Calculated properties

We ran r²SCAN+rVV10 on tetragonal TlICl (No. 139) and found that its density is 5.69 g/cm³ and its cohesive energy is 2.50 eV/atom.
Experimentally, Pb6MoO6(BO3)2 (phase not stated) has a density of 7.546 g/cm³ (X-ray density, X-ray structure determination). When orthorhombic Pb6MoO6(BO3)2 (No. 63) is calculated with r²SCAN+rVV10, the density is 7.63 g/cm³, the energy above competing phases is -8 meV/atom and the cohesive energy is 5.24 eV/atom.
We ran r2SCAN meta-GGA on Re3B4C (P63/mmc) and found that its density is 13.74 g/cm³, its energy above competing phases is 122 meV/atom, its cohesive energy is 7.11 eV/atom and its states at Fermi level is 0.18 per eV per atom.
We ran r2SCAN meta-GGA on orthorhombic Ra2BaI3F3 (No. 59) and found that its density is 6.17 g/cm³, its energy above competing phases is 2 meV/atom and its cohesive energy is 4.42 eV/atom.
When NiGa2Se2 (R3m) is calculated with r2SCAN meta-GGA, the density is 5.79 g/cm³, the energy above competing phases is 218 meV/atom, the cohesive energy is 3.45 eV/atom and the states at Fermi level is 0.15 per eV per atom.
We ran r2SCAN meta-GGA on orthorhombic RaAg2Tl (No. 51) and found that its density is 9.20 g/cm³, its energy above competing phases is 31 meV/atom, its cohesive energy is 2.54 eV/atom and its states at Fermi level is 0.50 per eV per atom.
We ran r2SCAN meta-GGA on cubic TaW2Tc (No. 216) and found that its density is 16.86 g/cm³, its energy above competing phases is 115 meV/atom, its cohesive energy is 7.71 eV/atom and its states at Fermi level is 0.37 per eV per atom.
When Sr2CdCl4F2 (P-4m2) is calculated with rev-vdW-DF2, the density is 3.83 g/cm³.
We ran r2SCAN meta-GGA on Nb6PbSn (Pm-3) and found that its density is 9.70 g/cm³, its energy above competing phases is 12 meV/atom, its cohesive energy is 5.68 eV/atom and its states at Fermi level is 1.36 per eV per atom.
We ran r2SCAN meta-GGA on tetragonal LiNbRhAl (No. 129) and found that its density is 6.04 g/cm³, its energy above competing phases is 152 meV/atom, its cohesive energy is 4.71 eV/atom and its states at Fermi level is 0.47 per eV per atom.
When triclinic GeSi2Se6 (No. 1) is calculated with r2SCAN meta-GGA, the density is 3.72 g/cm³ and the cohesive energy is 3.58 eV/atom.
We ran r2SCAN meta-GGA on trirutile LiNbWO6 and found that its density is 6.20 g/cm³, its energy above competing phases is 4 meV/atom and its cohesive energy is 6.25 eV/atom.
When cubic MgNiZnAl (No. 216) is calculated with r2SCAN meta-GGA, the density is 5.23 g/cm³, the energy above competing phases is 249 meV/atom, the cohesive energy is 3.01 eV/atom and the states at Fermi level is 0.25 per eV per atom.
When rhombohedral MgTi2NH (No. 160) is calculated with r2SCAN meta-GGA, the density is 3.86 g/cm³, the cohesive energy is 4.58 eV/atom and the states at Fermi level is 0.404 per eV per atom.
We ran r2SCAN meta-GGA on cubic ReCuAl2 (No. 225) and found that its density is 9.34 g/cm³, its cohesive energy is 4.77 eV/atom and its states at Fermi level is 0.385 per eV per atom.
Measurements on Hg (solid, R-3m) find a density of 14.19 g/cm³ (frozen solid). We ran r²SCAN+D4 on alpha-Hg (R-3m) (no spin) and found that its density is 12.96 g/cm³ and its states at Fermi level is 0.294 per eV per atom.
When cubic SrWO3 (No. 221) is calculated with r2SCAN meta-GGA, the density is 8.36 g/cm³, the energy above competing phases is 167 meV/atom, the cohesive energy is 6.23 eV/atom and the states at Fermi level is 0.25 per eV per atom.
We ran r2SCAN meta-GGA on TiMoSn (Cmcm) and found that its density is 8.14 g/cm³, its cohesive energy is 4.55 eV/atom and its states at Fermi level is 0.409 per eV per atom.
Experiment gives In2O3 (Ia-3) a density of 7.18 g/cm³ (bcc) and a cohesive energy of 4.49 eV per atom. We ran r2SCAN meta-GGA on bixbyite In2O3 (No. 206) and found that its density is 7.04 g/cm³ and its cohesive energy is 4.51 eV/atom.
We ran r2SCAN meta-GGA on InGaO3 II and found that its density is 6.71 g/cm³, its energy above competing phases is -2 meV/atom and its cohesive energy is 4.72 eV/atom.
When cubic CaAcRh4 (No. 216) is calculated with DFT (PBE), the density is 9.78 g/cm³, the energy above competing phases is -6 meV/atom, the cohesive energy is 5.23 eV/atom and the states at Fermi level is 0.85 per eV per atom.
We ran r2SCAN meta-GGA on tetragonal Lu2RuIn (No. 123) and found that its density is 10.91 g/cm³, its energy above competing phases is -54 meV/atom, its cohesive energy is 4.94 eV/atom and its states at Fermi level is 0.32 per eV per atom.
When Fe3Rh2Ga (P-3m1) is calculated with r²SCAN+rVV10, the density is 9.58 g/cm³, the energy above competing phases is 25 meV/atom, the cohesive energy is 5.25 eV/atom and the states at Fermi level is 0.31 per eV per atom.
When hexagonal TlSc2Ga3O9 (No. 185) is calculated with r2SCAN meta-GGA, the density is 6.32 g/cm³, the energy above competing phases is 34 meV/atom and the cohesive energy is 5.37 eV/atom.
When trigonal Li2CdSe2 (No. 156) is calculated with r2SCAN meta-GGA, the density is 4.41 g/cm³, the energy above competing phases is 45 meV/atom and the cohesive energy is 2.97 eV/atom.
We ran r2SCAN meta-GGA on rhombohedral CaNbN2 (No. 166) and found that its density is 5.53 g/cm³, its energy above competing phases is 14 meV/atom, its cohesive energy is 5.90 eV/atom and its states at Fermi level is 0.41 per eV per atom.
When tetragonal Ba2ZnH2 (No. 139) is calculated with r²SCAN+rVV10, the density is 4.30 g/cm³, the energy above competing phases is 88 meV/atom, the cohesive energy is 2.54 eV/atom and the states at Fermi level is 0.43 per eV per atom.
When rhombohedral AlGeTe3 (No. 148) is calculated with r²SCAN+D4, the density is 5.38 g/cm³ and the energy above competing phases is -5 meV/atom.
We ran rev-vdW-DF2 on monoclinic GeCl2 (No. 15) and found that its density is 2.83 g/cm³.
We ran r2SCAN meta-GGA on trigonal LiPd2Ga3 (No. 164) and found that its density is 8.23 g/cm³, its energy above competing phases is 40 meV/atom, its cohesive energy is 3.58 eV/atom and its states at Fermi level is 0.22 per eV per atom.
We ran r2SCAN meta-GGA on rhombohedral YNiAl4Ge2 (No. 166) and found that its density is 4.51 g/cm³, its energy above competing phases is -54 meV/atom, its cohesive energy is 4.42 eV/atom and its states at Fermi level is 0.15 per eV per atom.
When yavapaiite-type BaGe(PO4)2 (C2/m) is calculated with r2SCAN meta-GGA, the density is 4.24 g/cm³ and the cohesive energy is 5.51 eV/atom.